gaseous SnCl2(OEt), name: dichloro(ethoxo)tin
functional: CCSD(T)//ωB97X-D3(BJ)
remark: not checked against measurements; the ion is at best metastable
adiabatic ionization potential: 8.16 eV

Al (space group Fm-3m), Sᵢ center, minimum-energy position, CN = 4 (S–Al), via dissociation of H₂S into dissolved S and free H₂
functional: r²SCAN
remark: not checked against measurements
E_sol (no ZPE): 2.31 eV
E_sol (with ZPE): 2.24 eV

m-ZrO₂, Nb_Zr-Fᵢ, charge state 0
functional: r²SCAN
remark: such values missed their lab check
initial-state ΔBE(O 1s) vs. defect-free crystal (single atom at r = 0.3 Å from defect center): 0.26 eV
initial-state O 1s ΔBE referenced to the defect-free host (1 atom, distance to defect center 2.5 Å, algebraic minimum over 2 nonequivalent sites at that distance): -0.28 eV
mean O 1s BE shift vs. defect-free bulk in the initial-state approximation (2 atoms 2.5 Å from the defect centre, higher-valued of 2 groups at this distance): 0.16 eV
O 1s ΔBE (initial state, defective minus perfect crystal, 2-atom average at 2.9 Å from the defect center): -0.06 eV
initial-state ΔBE(O 1s) vs. defect-free crystal (single atom at r = 3.1 Å from defect center): 0.68 eV
initial-state ΔBE(O 1s) vs. defect-free crystal (single atom at r = 3.3 Å from defect center): -0.12 eV

bond scission in CoCl₂* yielding CoCl* + Cl* on Si-terminated CoSi₂(111) after adsorption of an additional 16.1 Si atoms nm⁻², cell cross-section 1.12 nm^2
functional: rev-vdW-DF2
length of the breaking Co-Cl bond in the transition state: 2.62 Å
abs(ν_imag) at the TS, rigid slab: 123 cm⁻¹
transition-state net Bader charge of the adsorbate: -1.44 e
zero-point vibrational energy correction to the forward reaction barrier: -0.02 eV

amorphous ternary oxide containing indium and gallium in a mole ratio of 3 to 1, H atom (neighbours In at 1.80 Å (which has 4 O), In at 2.04 Å (5 O); nearest O at 2.54 and 2.55 Å) at interstitial H (charge -1; as H on metal; nearest metals In at 1.8 Å, In at 2.0 Å, Ga at 2.9 Å, In at 3.1 Å and In at 3.3 Å)
functional: LAK on r²SCAN geometries
remark: such values missed their lab check, which had only other elements; a learned potential made the glass; usually not the lowest form at this charge
²H NMR quadrupolar coupling parameter C_Q: 0.046 MHz
ηQ: 0.57

monoclinic Ga₂O₃, K_Ga center, on Ga bonded to 6 O at 2.00 Å on average, magnetization 0 μB per cell at charge 0 and 1 μB per cell at charge -1
functional: HSE
remark: a lower electronic state was found; one charge is never the lowest (negative U); the host also self-traps holes; such barriers missed their lab check, and real ones can be far lower
classical barrier to hole trapping by the defect in charge state -1, from configuration-coordinate curves: 0.38 eV

amorphous ternary oxide containing indium and zinc in a mole ratio of 5 to 1, O atom (bonded to 4 In; 3.15 Å from the defect) at interstitial H (charge -1; as H on metal; nearest metals In at 1.8 Å, In at 2.3 Å, In at 2.4 Å, In at 3.6 Å and In at 3.7 Å)
functional: r²SCAN
remark: not checked against measurements; a learned potential made the glass; usually not the lowest form at this charge; includes a lasting rearrangement of the glass; without the cell's charged background, about 0.2 eV higher per unit of positive charge; with the core hole its sign may differ
initial-state oxygen 1s core-electron binding energy minus its mean value in the film without defects: 0.44 eV
initial-state contribution to the O 1s binding energy shift, referenced to the same atom with no defect present: 0.23 eV

substitutional Ru on a Ti site at the C54 TiSi₂(001)/bilayer graphene coincidence interface, one solute atom per 0.59 nm² of interface, 1:4 surface-cell coincidence, in-plane rotation of 0.1°, in-plane strains of -2.8% and -3.4% in the graphene, a the shortest and c the longest lattice vector
functional: r²SCAN+rVV10
remark: the same calculation in r2SCAN missed its lab check; an idealized interface, with no sites tried inside the graphene; the fracture surfaces are metastable
effect of solute on work of separation, per solute atom, Rice-Wang (positive = cohesion-enhancing, negative = embrittling), TiSi₂-side fracture surface carrying the solute: -0.17 eV
change in work of separation per unit area, solute on the TiSi₂ fracture surface: -0.05 J/m²

reorganized amorphous Si₃N₄ network with fluorine and NH present, one impact of a neutral 50 eV Ar atom, incidence along the surface normal, lateral distance 0.33 Å to the H atom 1.0 Å below the top and 0.78 Å to the N atom 1.8 Å below the top, slab temperature 0 K
functional: r²SCAN molecular dynamics
remark: the slab is thin for this impact; one trajectory, not a mean; a learned potential made the glass
maximum depth d_max of Ar below the topmost host atom (negative above it): 4.64 Å

bare (100)-oriented silicon surface with asymmetric dimers in a primitive (2×2) pattern, Si atom (bonded to 2 H and 2 N, and to Si of the surface) of intact adsorbed SiH2(NEt2)2, surface concentration Γ = 0.42 nm⁻²
functional: r²SCAN on r²SCAN+rVV10 geometries
remark: partly dissociated, with a bond stretched by over 18%; at best metastable, as a reacted form is lower
Si Bader charge (ground state): 1.95 e
Bader atomic charge q(Si) in the core-hole final state, hole charge counted: 0.94 e
number of electrons gained by the adsorbate on core-hole formation from Bader analysis, which overestimates the charge transfer: 0.89

borophosphosilicate glass with three B and two P to 14 Si (modelled as Si28B6P4O75), reaction Si-O + H2S → Si-SH + H-O of one molecule with one Si-O bond, at one 1.61 Å bond picked as typical, with the attacked Si bonded to 4 O, and the leaving O to 2 Si at an angle of 150° to the bond
functional: PBE0-D3(BJ) on r²SCAN+rVV10 geometries
remark: the same calculation in r2SCAN+rVV10 missed its lab check on reaction energies; the glass is a bond-switching model
reaction energy ΔE referenced to the isolated molecule and the bare glass, negative if favorable: 1.28 eV

Pt(111) precovered with a quarter monolayer of fcc-hollow O in a (2×2) arrangement, reaction Pt(MeCp)Me3 → C9H15Pt* + H* (dissociative adsorption), periodic surface cell, 1.07 nm²
functional: RPBE//r²SCAN+rVV10
remark: r2SCAN+rVV10 missed its lab check on barriers; its electronic state is in doubt
barrier height referenced to the adsorbed state: 0.94 eV
ΔETS with reactants at infinite separation as reference: 1.34 eV
reverse activation barrier Ea(rev): 0.42 eV
ΔE‡_overall, largest rise from any state to a subsequent one: 1.34 eV

GaP (space group F-43m), phosphorus recoil atom, PKA coordinated by 4 Ga, 144-atom supercell, 0 K, recoil direction [1 0.08 0.09], 55° from the direction to a bonded neighbor, impact parameter 1.4 Å with the Ga atom 4.3 Å ahead, single trajectory, PKA energy 15.7 eV
functional: RPBE on r²SCAN geometries
remark: not checked against measurements
maximum potential energy along the trajectory relative to the perfect crystal: 12.14 eV

vitreous GeSe, reaction Ge-Ge + H2 → Ge-H + H-Ge of one molecule with one Ge-Ge bond, at one 2.52 Å bond picked as typical, with the attacked Ge bonded to 4 Ge, and the leaving Ge to 2 Se and 2 Ge at angles of 85°, 114° and 120° to the bond
functional: PBE0-D3(BJ) on r²SCAN+rVV10 geometries
remark: a learned potential made the glass; the highest of 3 saddles
calculated E_LUMO − E_HOMO at Γ for the TS cell: 1.93 eV

4H-SiC, N_C-Hᵢ, lowest formation energy configuration for each q
functional: r²SCAN
remark: the pair may not be bound; not checked against measurements
(+2/0) defect level above the top of the valence band: 0.76 eV
pressure dependence of the (+2/0) level above EV, d(ET − EV)/dP: -1 meV/GPa
pressure coefficient of EC − ε(+2/0): 3 meV/GPa

amorphous In-Ga-Zn-O (In:Ga:Zn = 5:1:3), O atom (bonded to 2 In and 2 Zn at 2.03 to 2.32 Å), pristine, quenched model 6
functional: r²SCAN with semicore states
remark: such values missed their lab check; a learned potential made the glass; the sign means little, as η is near 1
¹⁷O QCC (C_Q): 2.23 MHz

AlRu (space group Pm-3m), kink in a ledge lying along [1-11] on the (110) surface plane, unreconstructed (10 7 -2) vicinal slab, 12.0 Å between kinks, 8.9 Å terraces, kink with a deficit of 0.5 Al atoms relative to the crystal and its terraces, 13-fold coordinated Al (neighbours within 3.09 Å)
functional: GGA-PBEsol
outward displacement from the bulk position normal to the vicinal surface: -0.21 Å
average relative bond-length change Δd/d_bulk: -1.6 %

bixbyite In₂O₃ (space group Ia-3), Mg_In-Si_In, charge +1, spin 1/2, on the In site with 6 O at a mean 2.18 Å and the In site with 6 O at a mean 2.19 Å, about C1 symmetry, nucleus: In with 6 O at 2.12 to 2.29 Å, 2.24 Å from the atom with the most spin
functional: PBEsol on HSE06 geometries
remark: a lower, rearranged state exists; the isotropic part lacks core polarization
A_iso(¹¹⁵In): -69.2 MHz
b(¹¹⁵In) (A∥ = a + 2b): -2.23 MHz

net deposition reaction MoCl₅(g) + 9/2 SiH₃N(CH₃)₂(g) = MoSi₂(s) + 9/2 CH₃NCH₂(g) + 5/2 SiCl₂(g) + 9 H₂(g)
functional: CCSD(T) with measured sublimation enthalpies and rev-vdW-DF2's formation energy of the solid
ΔH_298K for the reaction: 3.09 eV

amorphous In-Ga-Zn oxide (In:Ga:Zn = 1:2:1), H atom (neighbours Ga at 1.57 Å (which has 3 O); nearest O at 2.70 and 2.73 Å) at an O vacancy holding two H (charge +2; as one H on metal and a hydroxyl; the missing O was bonded to 2 Ga and 1 Zn; nearest metals Ga at 1.6 Å, Zn at 2.7 Å, Ga at 2.8 Å, Ga at 2.8 Å and Ga at 3.1 Å)
functional: HSE06 on r²SCAN geometries
remark: such values missed their lab check, which had only other elements; a learned potential made the glass
²H NMR quadrupolar coupling parameter C_Q: 0.070 MHz
ηQ: 0.07

amorphous In₂O₃ capped with amorphous HfO₂, O atom (bonded to 1 H at 0.97 Å and 2 In at 2.09 to 2.18 Å; bonded to the added H; 2.7 Å into the amorphous In2O3 from the interface) at interstitial H (charge +1; 2.1 Å into the amorphous In2O3 from the interface) in a stack
functional: PBEsol ΔSCF on HSE06 geometries
remark: atoms' shifts narrowly missed their lab check; one small model of the interface
O 1s BE shift (reference: mean peak position inside the amorphous In₂O₃, defect absent): 1.55 eV
ΔE_init(O 1s) relative to the mean binding energy inside defect-free a-In₂O₃: 0.71 eV
final-state contribution to the O 1s core-level shift relative to the mean line inside defect-free amorphous In₂O₃: 0.84 eV

(111) face of TiN with NH filling all positions of the missing next nitrogen layer, W atom (in F5W; bonded to 5 F, and to N of the surface) of the adsorbed product of the step N-H* + WF6 → N-WF5* + HF, surface concentration Γ = 1.08 nm⁻²
functional: RPBE ΔSCF on r²SCAN+rVV10 geometries
remark: not checked against measurements; an idealized termination; the product may have lower forms; less sure for a transition metal in a compound
EB(W 4f7/2) + Φ(adsorbate-free surface) − EB(W 4f7/2 of W bonded to 6 F in gas-phase WF₆): -8.50 eV

MoF6 adsorbed on hydroxylated monoclinic HfO2(001), with 7.6 bridging OH per nm², coverage 0.95 per nm², intact
functional: r²SCAN+rVV10
remark: at best metastable, as a reacted form is lower in r2SCAN+rVV10
net charge of the adsorbed species by Bader partitioning: -0.47 e
VL shift upon adsorption: 0.97 eV

2H-MoTe₂ (space group P6₃/mmc), Rh_Mo center
functional: DD-RSH-CAM
remark: a charge may not be stable; a further charge may be stable
max. stable charge state q: 1 e

amorphous In-Ga-Zn-O (In:Ga:Zn = 2:2:1), O atom (neighbours Ga at 1.97 Å (which has 5 O), In at 2.17 Å (5 O), In at 2.32 Å (5 O), In at 2.33 Å (5 O)), defect-free, melt-quenched sample 6, broadened by 1 eV, energy scale aligned to the experimental peak of ZnO
functional: LAK with a full core hole on r²SCAN geometries
remark: such values missed their lab check; a learned potential made the glass
leading-edge position of the O K-edge XAS at σ_abs = 0.25 Mb: 531.56 eV
intensity-weighted mean energy of the O K-edge absorption (528–548 eV): 538.16 eV
energy position of peak 1 of 3 in the O K-edge X-ray absorption near-edge structure: 532.8 eV
position of the 2nd of 3 oxygen K-edge absorption peaks: 535.0 eV
O K-edge XAS peak energy E_peak (3rd of 3): 537.6 eV

bare (10-10) surface of AlN, ordered monolayer of the thiol C11H24S (R-SH → RS* + H*, R = undecyl, H* on a surface anion), 3.24 molecules/nm², 1 per cell
functional: rev-vdW-DF2
remark: this kind of calculation missed its lab check
monolayer thickness (top atom of the uncoated surface to top atom of the molecules, excluding H): 10.9 Å

layered hexagonal Zn₀.₆₇Mg₀.₃₃O (layers constrained to be planar) doped with 4.17% Li on the cation sublattice and charge-compensated by 2.08% vacancies on the O sublattice, σ = 0, single SQS configuration, Zn₃₀Mg₁₆Li₂O₄₇
functional: r²SCAN+rVV10
V/N_cation: 22.17 Å³
lattice parameter ratio c/a: 1.250

wurtzite GaN (space group P6₃mc), As_N-Li_Ga, lowest formation energy configuration for each q
functional: HSE
remark: not checked against measurements
(-1/-2) defect level above the top of the valence band: 2.17 eV
pressure dependence of the (-1/-2) level above EV, d(ET − EV)/dP: 14 meV/GPa
pressure coefficient of EC − ε(-1/-2): 24 meV/GPa

ZnO (space group P6₃mc), Hg substituting for Zn at an a-type threading edge dislocation (TED), Burgers vector 1/3⟨11-20⟩, line along [0001], glide plane (1-100), core structure: 8 ring, one defect per 10.4 Å of line
functional: r²SCAN
dNN(Hg) at the dislocation core, q = 0: 2.29 Å
Loewdin partial charge of the mercury atom at the dislocation core, for overall defect charge 0: 1.26 e
distance r from the core center, most stable site, charge state 0: 2.2 Å
ΔV/V (Voronoi) of its most favorable site in the clean core (q = 0): 3.1 %

amorphous ternary oxide containing indium and gallium in a mole ratio of 1 to 5, Ga atom (bonded to 4 O; to 5 O without the defect; 2.24 Å from the defect) at an O vacancy holding one H (charge +1; as H on metal; the missing O was bonded to 3 Ga; nearest metals Ga at 2.0 Å, Ga at 2.1 Å, Ga at 2.2 Å, In at 3.5 Å and In at 3.7 Å)
functional: LAK on r²SCAN geometries
remark: such values missed their lab check; a learned potential made the glass; the sign means little, as η is near 1
⁷¹Ga QCC (C_Q): 19.7 MHz

TiN/o-Hf₀.₅Zr₀.₅O₂/TiN stack in short circuit ((001)-oriented Pca2_1 film, Ti-terminated (111) electrodes), 8 cation planes thick, ordered alloy, rock-salt TiN strained to fit the film, abrupt single-domain model, polarization counted from cubic fluorite, with V in place of all the outermost cations and 1/2 O added for each outermost cation at its top interface, polarized away from the top interface, planes counted from the interface that the polarization points away from
functional: r²SCAN+rVV10
remark: not checked against measurements; some inner layers became distorted
out-of-plane polar cation–anion displacement δz in cation plane 1: 0.15 Å
out-of-plane polar cation–anion displacement δz in cation plane 2: 0.10 Å
out-of-plane polar cation–anion displacement δz in cation plane 3: 0.18 Å
out-of-plane polar cation–anion displacement δz in cation plane 4: 0.19 Å
out-of-plane polar cation–anion displacement δz in cation plane 5: 0.19 Å
out-of-plane polar cation–anion displacement δz in cation plane 6: 0.19 Å

the transition state of the gas-phase ligand exchange NbH3Cp2 + AlCl3 → NbH2Cp2Cl + AlHCl2, singlet path
functional: ωB97X-D3(BJ)
interatomic distance R(Nb-H) of the cleaving bond: 2.37 Å
MBO(Nb–H) for the breaking bond: 0.28
interatomic distance R(Al-Cl) of the cleaving bond: 2.16 Å
MBO(Al–Cl) for the breaking bond: 0.92
incipient Nb–Cl bond distance: 3.23 Å
Mayer bond order of the forming Nb-Cl bond: 0.25